Calculated properties

We ran MACE-MPA-0 (machine-learned potential) on a neutral oxygen vacancy (VO) (site 3 of 3) in monoclinic Si$_2$CO$_6$ in C2 (vs. pure elements, 36 atoms/cell) and found that its formation energy E$_f$ is 6.0 eV.

When a neutral cadmium antisite on the chromium site (CdCr) in spinel cadmium selenochromite (vs. pure elements, 28 atoms/cell) is calculated with MACE-MPA-0 (machine-learned potential), the formation energy E$_f$ is 0.7 eV.

We ran MACE-MPA-0 (machine-learned potential) on a neutral Mg vacancy in bridgmanite (MgSiO3) in Pnma (40-atom cell, from the pure elements) and found that its formation energy E$_f$ is 7.1 eV.

We ran r2SCAN+SOC on neutral interstitial carbon (C$_{\mathrm{i}}$) in rock salt hafnium mononitride (nitrogen-rich, 32 atoms/cell) (remark: doubtful: it includes the strain energy of another functional's geometry) and found that its formation energy E$_f$ is 4.0 eV.